Computed values

r2SCAN on HSE06 geometries gives a B–In defect pair (B$_{Si}$–In$_{Si}$) in diamond cubic Si (charge -1, spin 1/2, about C3v symmetry, nucleus: Si with 1 B at 2.04 Å and 3 Si at 2.39 Å, 2.04 Å from the atom with the most spin, mean of 3 alike) a net spin within the atom's Voronoi cell of 0.010 electrons.

HSE06 predicts that substitutional Sr on the Hf site (Sr$_{Hf}$) in baddeleyite-type HfO$_2$ (μ$_{tot}$(q = 0) = 0 μB, μ$_{tot}$(q = -1) = 1 μB, q = -1 in a metastable atomic configuration) (remark: one charge is never the lowest (negative U); such values missed their lab check) has a Franck–Condon relaxation energy in charge state -1 after a vertical transition from charge state 0 of 4.07 eV.

DD-RSH-CAM predicts that substitutional Mo on the Cd site (Mo$_{Cd}$) in wurtzite CdSe in P6$_3$mc has a full width at half maximum of the emission band at 300 K for electron capture at charge +2 of 0.39 eV.

RPBE//rev-vdW-DF2 predicts that the MoF$_5$ adsorbate on the mixed molybdenum/nitrogen termination of beta-Mo$_2$N(001) (remark: the same calculation in rev-vdW-DF2 missed its lab check on binding energies) has an adsorption Gibbs free energy ΔG$_{ads}$(T, p) at T = 200 °C and p = 10 Pa, harmonic approximation of -2.38 eV, an adsorption Gibbs free energy ΔG$_{ads}$(T, p) at T = 300 °C and p = 10 Pa, harmonic approximation of -2.06 eV and an adsorption Gibbs free energy ΔG$_{ads}$(T, p) at T = 400 °C and p = 10 Pa, harmonic approximation of -1.74 eV.

r2SCAN gives P-4m2 Si$_3$Ge with 2.5×10²⁰ In atoms/cm³ occupying 2.08% of the Ge positions (atomically ordered alloy, neutral dopants on a regular lattice, r2SCAN cell of the dopant-free crystal, SOC off) (remark: not checked against measurements) an energy of the conduction valley at 0.33 of the way from Γ to Z relative to the band edge (undoped host) of 0.189 eV and a change on doping in the energy of the conduction valley at 0.33 of the way from Γ to Z relative to the band edge of -0.009 eV.

PBEsol gives the Σ3 (55-7)/(-1-13)[1-10] asymmetric tilt grain boundary in diamond-cubic Ge (remark: not checked against measurements; a lower structure may exist; may depend on the cell's size) an excess energy of the grain boundary per unit area of 0.422 J/m2.

r2SCAN+rVV10 predicts that a parallel-plate capacitor of wurtzite-type AlN(0001) with both Cu(001) plates grounded (8-cation-plane slab, fcc Cu epitaxially strained to the slab, atomically abrupt contacts, no domain walls) (remark: this method missed its lab check; the electrode is strained by up to 6.4%; includes any change in the interface's bonding) has a Δφ$_{Bn}$ on switching P from pointing toward the electrode to pointing away from it of 0.87 eV, a Φ$_n$(P away from electrode) − Φ$_n$(P toward electrode), scaled to a thick film of 0.90 eV and an effective screening length of 0.029 Å.

RPBE gives an Al–vacancy defect pair (Al$_{Au}$–Vac$_{Au}$) in fcc Au (most stable configuration on the diffusion path) (remark: a rival form or path lies close; the same calculation in PBEsol missed its lab check) a relaxation volume of -10.7 Å^3.

r2SCAN+rVV10 predicts that one cesium adatom on free-standing graphene bearing a Stone-Wales defect (at its adsorption site) (remark: the atom heals the defect) has a Bader charge of Cs of 0.90 e and a d$_{min}$(Cs–C) of 3.23 Å.

CCSD(T)//ωB97X-D3(BJ) predicts that gaseous InMeI (name: iodo(methyl)indium) (remark: not checked against measurements) has a first vertical ionization energy of 7.49 eV, an IP_ad of 6.67 eV and an EA_ad of 2.30 eV.

LC-ωPBE-D3(BJ)/SMD//B3LYP-D4 with no outer waters predicts that the aqueous equilibrium [HfCl(H2O)7]³⁺ + Cl⁻ ⇌ [HfCl2(H2O)5]²⁺ + 2 H2O (remark: the same calculation in ωB97M-V/SMD missed its lab check; the method's mean absolute error on like measurements is 8.8 log units) has a log10 of the association constant at 25 °C of 9.7.

r2SCAN+rVV10 predicts that the reaction BuSH → SBu* + H* (by S-H scission, opening one of the surface's Si-N bonds; BuSH = butanethiol) on β-Si$_3$N$_4$(0001) with surface group densities of 6.0 nm⁻² (OH) and 6.0 nm⁻² (NH) (surface cell area 1.50 nm²) (remark: the slab has a lower form) has a Bader net atomic charge of the reacting Si at the saddle point of 3.13 e, a Bader net atomic charge of the reacting N at the saddle point of -2.04 e, a Bader net atomic charge of the reacting S at the saddle point of -0.64 e and a Bader net atomic charge of the reacting H at the saddle point of 0.44 e.